According to DFT (LDA), an isolated sheet of VAsBr (bilayer, one layer rotated by 180°, As at the hollow site) has a magnetic moment per atom of 0.2 μ_B/atom.
At the PET-OMAD-S (machine-learned potential) level, tetragonal WMoSi4 (No. 123) (superlattice with 1/1 periodicity) shows a mean atomic volume of 13 Å³ per atom.
At the DFT (r2SCAN) level, trigonal WMoN2 (No. 156) (superlattice with 2/2 periodicity) shows a mean atomic volume of 10 Å³ per atom.
At the DFT (PBE) level, wurtzite ZnO (P63mc) shows a directional harmonic mean hole mass ⟨1/m_h*⟩⁻¹ of 0.403 m_0. In the lab, ZnO (P63mc) shows a hole mass of 0.59 m_e (wurtzite).